At the RPBE//r²SCAN+rVV10 level, the etch step (*Si)SiCl3 + *Si-Cl → *Si-*Si + SiCl4(g) (SiCl4 leaving, with a neighbour's Cl; once the site has reacted with 2 Cl2) on Si(100)-(2×1), with one Cl on each dimer atom (1.18 nm² cell) (remark: r2SCAN+rVV10 missed its lab check on desorption; a better way to the gas may need less; includes the strain of a crowded layer) shows a desorption energy of the volatile product of -0.58 eV. According to HSE06-D3(BJ)//r²SCAN+rVV10 with a CCSD(T) cluster correction, the etch step (*CH2)(*O)2SiF + HF(g) + H2O(g) → (*CH2)(*O)SiF2 + *OH + H2O(g) (HF breaking the Si-O back bond, with H2O as the proton's relay; CH2 in place of one of the site's O neighbours) on α-cristobalite SiO2(101) surface with 4.9 single silanols/nm² (1.63 nm² slab model) (remark: not checked against measurements; a better way to the gas may need less) has a desorption energy E_des of the volatile product of 0.45 eV.